DFT results

When the (001) surface of CaAg2Sn (space group Pmmn) (10.6 Å film) is calculated with LDA (VWN) (remark: doubtful: it includes the strain energy of another functional's geometry), the γ_surf is 0.79 J m-2.